DFT results

crystal, symmetry, functional, result
Zr5BSb3, "P6_3/mcm, No. 193", r2SCAN meta-GGA, energy above competing phases -13 meV/atom; states at Fermi level 0.31 per eV per atom
ThBiRaCsO6, "P4/nmm, No. 129", r2SCAN meta-GGA, formation energy -2.49 eV per atom
Co4Mn3Ge, "Im-3m, No. 229", r2SCAN meta-GGA, largest atomic moment 3.10 μB; magnetisation 1.65 T; size of the spin polarisation at Fermi level 93 %; lead of parallel spins over the best other order 80 meV per magnetic atom
Pt2PdCo2, "P4_12_12, No. 92", r2SCAN meta-GGA, largest atomic moment 2.22 μB; magnetisation 0.91 T; size of the spin polarisation at Fermi level 69 %; lead of parallel spins over the best other order 136 meV per magnetic atom